{"compound": "monoclinic Al3BNAs2P", "space_group": "Cm, no. 8", "method": "DFT-PBEsol", "remark": "doubtful: it relaxed to a cell whose proportions differ from the given one's by over 8%", "volume [Å³/atom]": 16.5}